* ScAlB₂O₆ (space group R3̄): HSE06 formation energy -3.00 eV per atom
* Ga₂SiTe (space group Pna2₁), gap: HSE06, wavelength: 2000, thickness: 500: r²SCAN with independent particles and HSE06's gap, at long wavelengths independent-particle refractive index in the long-wavelength limit 3.346, long-wavelength birefringence in the independent-particle approximation 0.071